First-principles data

compound	symmetry	method	remark	conduction-band effective mass [m_e]
CsAgO2	C2/c	r2SCAN meta-GGA	doubtful	2.32
SrHgAsH	P3m1	WC	-	0.51
Li2AgSbS4	No. 121	DFT (PBEsol)	-	0.26
Ca4AsPO	No. 107	AM05	-	0.27
InCdBiCl6	P312	r2SCAN+SOC	-	1.36
K2Mg2SbBi	No. 99	optPBE-vdW	-	0.10
SrPdO3	No. 182	DFT (PBEsol)	doubtful	2.14
KTlI2	No. 160	DFT-LDA	-	0.31
SnGe2SiO8	P2/m	DFT (PBEsol)	-	0.26
Al3As2Sb	No. 156	MS2	-	0.34
IrPSe	No. 31	r2SCAN-L	-	0.53
KCuS	No. 194	DFT (PBEsol)	-	0.14
Ir4Sb4TeSe3	R3	mBEEF	doubtful	0.64
Sc2InYN4	No. 99	r2SCAN meta-GGA	-	0.31
Ag2HPS4	No. 1	TASK	-	0.72
yttrium platinum antimonide (YPtSb)	No. 216	DFT-LDA	-	0.06
In2B2AsP3	Pm	r2SCAN meta-GGA	doubtful: the gap is so narrow that the bands may be inverted	0.47
Ba3As2Bi	No. 189	r2SCAN+D3(BJ)	-	0.31
ScAuO2	No. 166	DFT (PBEsol)	doubtful: two programs disagree under PBEsol	0.62
CdAlNO	No. 26	DFT (PBEsol)	-	0.21
RbInO2	R3m	TM	-	0.29
BeCd2ZnTe4	R3m	DFT (PBEsol)	-	0.10
Hg3As2BrCl	No. 1	DFT-LDA	-	0.17
Cd2ZnTe3	No. 36	r2SCAN+rVV10	-	0.10
CsKBi2O4	No. 5	r2SCAN meta-GGA	-	0.80
Ba3Ti2SnO9	No. 164	r2SCAN meta-GGA	doubtful	1.43
Ba3PbTa2O9	P-3m1	DFT (PBEsol)	doubtful	1.34
InAl3P2Sb2	No. 8	HSEsol+SOC	doubtful	0.30
TiSnPtS6	No. 156	DFT-LDA	doubtful: the gap is so narrow that the bands may be inverted	0.81
Pb3SnO6	No. 148	DFT (PBEsol)	-	1.81
HfZr2SiO8	No. 121	r2SCAN+D3(BJ)	-	1.51
BaMg5P4	No. 164	r2SCAN meta-GGA	-	0.45